* bare Co(0001) substrate, ordered monolayer of the carboxylic acid C9H18O2 (R-COOH → RCOO* + ½ H2, R = octyl), Γ = 4.76 molecules nm⁻², 1/cell: rev-vdW-DF2 (remark: not checked against measurements; uncertain by about 0.2 μB) change in the ferromagnetic slab's spin moment on coating -0.1 μB per molecule